First-principles data

Formula	Space group	System	Theory	Mean electron mass [electron masses]
ordered WS<sub>0.5</sub>Se<sub>1.5</sub>	-	two-dimensional structure, +1.6% in-plane uniaxial strain perpendicular to the shortest lattice vector	GFN1-xTB (tight binding)	0.44
monoclinic ordered Ge<sub>0.5</sub>Si<sub>0.5</sub>O<sub>2</sub>	C2, No. 5	+4.5% [001] uniaxial strain, lateral dimensions fixed	GGA-PBEsol	0.62
hexagonal PbSSeZn	P6<sub>3</sub>mc, No. 186	-	r²SCAN	0.31
tetragonal zirconium orthogermanate	P-4m2, No. 115	-	GGA-PBE	0.26
GaAlN2	Cm	+2% biaxial strain in the (010) plane, other dimensions held	GGA-PBE	0.22
monoclinic HfO<sub>6</sub>PbSr<sub>2</sub>	C2/m, No. 12	-	GGA-PBEsol	0.39
trigonal SSeZr	P3m1, No. 156	-	vdW-DF2	0.78
rhombohedral AsGa<sub>6</sub>N<sub>5</sub>	R32, No. 155	-	r2SCAN+rVV10	0.13